3C-carborundum, tantalum substitutional on carbon, q = +3, Ta relaxed off-site to a vacancy–interstitial-like geometry, no electron–phonon scattering, defect density 1e20 cm⁻³; HSE06 (partly with r²SCAN force constants) + T-matrix and Boltzmann transport (remark: the same calculation in r2SCAN missed its lab check on dopants that give free carriers; the defect's scattering is probably a little low; may not be converged in the phonon mesh); relative reduction in κ<sub>ph</sub> (300 K): 79 %; Δ(1/κ) at 300 K: 6.8 m K/kW